With r2SCAN-D4/SMD//B3LYP-D4, we obtain for the aqueous Si(GeH3)(OH)2-GeH3 + HF2⁻ reaction (Si–Ge cleavage, SiGe cluster model) (2 added explicit waters, c(etchant) = 1 mol/L, along the associative path) (remark: this method missed its lab check) a Gibbs free energy of the product complex relative to the separated reactants at 25 °C of -93.8 kJ/mol.

Calculations on a Ga atom (bonded to 4 O; 3.61 Å from the defect) at an O vacancy (charge +2; the missing O was bonded to 3 Ga; nearest metals Ga at 1.9 Å, Ga at 2.6 Å, Ga at 2.8 Å, Ga at 3.0 Å and Ga at 3.0 Å) in amorphous gallium zinc oxide with an atomic Ga:Zn ratio of 5:1 with HSE06 on r2SCAN geometries (remark: such values missed their lab check; a learned potential made the glass; includes a lasting rearrangement of the glass) yield a ⁷¹Ga quadrupolar coupling constant C_Q of 18.9 MHz.

Calculations on Ge(GeH3)3-GeH3 + H2O + H3O⁺ in water, Ge-Ge bond cleavage by acid hydrolysis (cluster model of germanium) (3 additional explicit water molecules, 1 M etchant, direct pathway without adduct formation) with ωB97M-V/SMD//B3LYP-D4 (remark: this method missed its lab check) yield a ΔG(separated reactants → reactant complex) at 25 °C of 32.1 kJ/mol, a Gibbs free energy of the transition state (Ge–O formation, Ge–Ge cleavage and 2 H transfers) relative to the separated reactants at 25 °C of 193.5 kJ/mol and a Gibbs free energy of the product complex relative to the separated reactants at 25 °C of 54.3 kJ/mol.

Calculations on Mg on Hf's site next to interstitial H in HfZrO4 (Pc) (net spin 0 μB at charge +1 and 1 μB at charge 0) with HSE06 (remark: one charge is never the lowest (negative U); one vibration describes it poorly; the host also self-traps holes; such barriers missed their lab check, and real ones can be far lower) yield a classical barrier for hole capture at charge state 0 (configuration-coordinate diagram) of 0.47 eV.

Calculations on an ordered monolayer of the thiol C10H5F17S (R-SH → RS* + H*, R = 1H,1H,2H,2H-perfluorodecyl, H* on a surface anion) on pristine GaN(10-10) (molecular coverage 2.03 nm⁻², 1 per periodic cell) with optB88-vdW on rev-vdW-DF2 geometries (remark: this kind of calculation missed its lab check; such changes were mostly too negative) yield a change in work function after coating, taken as the vacuum-level step with band bending neglected of 0.16 eV.

With RPBE//r2SCAN+rVV10, we obtain for the etch step (*N)2(*NH)Si(OH) + H2O(g) + NH3(g) → (*N)2Si(OH)2···*NH2 + NH3(g) (H2O adding across the Si-N back bond (to *NH), with NH3 as the proton's relay) on β-Si3N4(0001) with 6.0 NH2 and 6.0 NH per nm² (1.50 nm² cell) (remark: not checked against measurements; a better way to the gas may need less) a desorption energy of the gas-phase product of 0.03 eV.

Calculations on the reaction CH3CH2OH* → CH3CHOH* + H* on Ru(0001) precovered with 1.3 DMPD per nm² (1.59 nm² cell, dmpd: 2,4-dimethylpentadienyl) with harmonic transition-state theory on optB88-vdW//rev-vdW-DF2 (remark: the same calculation in rev-vdW-DF2 missed its lab check on clean surfaces' barriers) yield a lg(k_fwd/s⁻¹) at 200 °C of 5.5, a lg(k_fwd/s⁻¹) at 300 °C of 6.7, a lg(k_fwd/s⁻¹) at 400 °C of 7.5 and a log10 of the reverse rate coefficient in s⁻¹ per surface site at 300 °C, for unit coverages of the reacting species of 6.2.

With r2SCAN+rVV10, we obtain for the reaction O-H* + (O)2Ta(NMe2)3* → (O)3Ta(NMe2)2* + HNMe2 (later ligand exchange; following O-H* + Ta(NMe2)5 → O-Ta(NMe2)4* + HNMe2 and then O-H* + O-Ta(NMe2)4* → (O)2Ta(NMe2)3* + HNMe2; the grafted Ta is bonded to two O and one OH of the surface) on hydroxylated Al2O3(0001) of the α phase, with 15.3 bridging OH groups per nm² (1.37 nm² supercell) (remark: this method missed its lab check on barriers; the path ends above the lowest product, and the step's own rise may be far lower) an overall activation energy (maximum energy increase from any state to any later state, including desorption) of 2.08 eV.